Calculations on CrW3V4(110) (No. 123) (10.7 Å film) with r2SCAN yield a workfunction of 4.85 eV. Calculations on In2Ni4Sr(100) (No. 140) (7.8 Å film) with r2SCAN yield a workfunction of 4.27 eV. Calculations on UB12(001) (No. 225) (7.4 Å film) with MS-PBEl yield a workfunction of 5.10 eV. As measured, UB12 (Fm-3m) has a work function of 2.96 eV (298 K). With PBEsol, we obtain for the (111) surface of VPd3 (Pm-3m) (8.9 Å film) (remark: doubtful: the cell isn't fully relaxed) a workfunction of 5.10 eV. With r2SCAN+D3(BJ), we obtain for a free-standing 2D crystal of V2PdTe6 (No. 12) (2 layers) a workfunction of 5.05 eV. Calculations on a free-standing 2D crystal of ordered Hf0.75Ti0.25Bi (No. 59) (2 layers) with LDA yield a workfunction of 4.59 eV. Calculations on Cu4Ag5(010) (No. 69) (8.1 Å film) with optB88-vdW yield a workfunction of 4.38 eV. Calculations on the (100) surface of Mg2Pd (I4/mcm) (6.3 Å film) with HISS yield a workfunction of 3.33 eV. With MVS, we obtain for MoTa3(100) (No. 139) (11.5 Å film) a workfunction of 4.86 eV. With HSE06, we obtain for Sb3Te2Se2(001) (No. 12) (14.3 Å film) a workfunction of 4.09 eV. Calculations on orthorhombic IrV(100) (11.5 Å film) with r2SCAN yield a workfunction of 4.66 eV. With LDA, we obtain for a (10-11)-oriented film of AgPt (about 9 Å thick ({20-21} on the underlying hexagonal axes), with Zn for the outermost Ag) a workfunction of 4.65 eV. Calculations on AlV3Nb2(10-10) (No. 194) (8.4 Å film) with HSE06 yield a workfunction of 3.88 eV. Calculations on Zn4FeSc5(110) (No. 123) (9.1 Å film) with HSE12 (remark: doubtful) yield a workfunction of 3.80 eV. With HSE06, we obtain for GaPt2Mg4Ge(11-20) (No. 187) (10.9 Å film) a workfunction of 4.25 eV. With r2SCAN, we obtain for Al4Ni3Ru(110) (No. 123) (6.2 Å film) a workfunction of 4.81 eV. With SG4, we obtain for GaZn5Ca6(010) (No. 65) (22.9 Å film) a workfunction of 3.00 eV. Calculations on AlCu4WTi2(001) (No. 11) (11.3 Å film) with PBEsol yield a workfunction of 3.66 eV. With r2SCAN, we obtain for BiY4Mg3(11-20) (No. 166) (10.6 Å film) a workfunction of 3.65 eV. With GAM, we obtain for Ni3TlO6(100) (No. 12) (9.4 Å film) a workfunction of 6.18 eV. With optB88-vdW, we obtain for AlZnIr2(110) (No. 225) (10.6 Å film) a workfunction of 4.94 eV. Calculations on the (101) surface of Zr4Ag (I4/m) (7.1 Å film) with r2SCAN yield a workfunction of 3.32 eV. With HSE06, we obtain for the (010) surface of Si4C3Ge (Pmn21) (11.5 Å film) a workfunction of 4.48 eV. With PBEsol, we obtain for Ti2ZrHfN4(110) (No. 99) (8.8 Å film) a workfunction of 2.44 eV. Calculations on the (110) surface of Ti5WCo4 (P4/mmm) (4.3 Å film) with PBEsol yield a workfunction of 4.14 eV. With PBEsol, we obtain for a (001)-oriented film of Pt2Ta (about 8 Å thick ({11-20} on the underlying hexagonal axes), with Al for the outermost Ta) a workfunction of 4.64 eV. With PBEsol+SOC, we obtain for the (110) surface of Fe2CoAl (F-43m) (6.0 Å film) a workfunction of 4.84 eV. Calculations on CaBaGe(100) (No. 62) (8.5 Å film) with r2SCAN+SOC yield a workfunction of 3.50 eV. Calculations on IrMn3(111) (No. 221) (8.2 Å film) with PBEsol (remark: doubtful) yield a workfunction of 5.16 eV. With HSE12s, we obtain for a sheet of VSn2Se6 (R-3) (2 layers) (remark: not the ground state; doubtful) a workfunction of 5.84 eV. Calculations on the (11-20) surface of CoCu2 (P-6m2) (7.4 Å film) with PBEsol yield a workfunction of 4.52 eV. With HSE06, we obtain for Cu7Ag3(110) (No. 47) (6.1 Å film) (remark: doubtful: the cells may differ in a second way, such as a distortion that only some of them made, so their differences needn't come from the stated change) a workfunction of 4.44 eV.